Simulation summary

Calculations on L10 FeNi (P4/mmm) (applied [001]–[100] shear of +2.25%) with GGA-PBEsol yield a mean nearest-neighbor separation of 2.463 Å, a minimum distance from Ni to its nearest neighbors of 2.463 Å and a distance from Ni to its farthest first-shell neighbor of 2.503 Å.
Calculations on ZnCu₂GeS₂Te₂ (C2) (+2.4% biaxial strain in (001), no Poisson relaxation) with r²SCAN yield a theoretical lowest direct band-gap energy E_dir of 0.199 eV.